Calculated properties

Ga vacancy near the interface of Si3N4 on the polar faces of Al0.25Ga0.75N, 5.8 Å into the Al0.25Ga0.75N from interface 1, the metal face, (0001), of Al0.25Ga0.75N against Si3N4, at a site bonded to 4 N by HSE06 (remark: one site in one model; a metastable level; the defect moves or rebonds away from this site; this method missed its lab check; includes rebonding) → ε_vert(+1→0) − E_VBM(Al0.25Ga0.75N) 2.82 eV, ionic relaxation energy in charge state 0 after a vertical transition from charge state +1 1.83 eV, total mass-weighted displacement, +1/0 10.7 amu^½ Å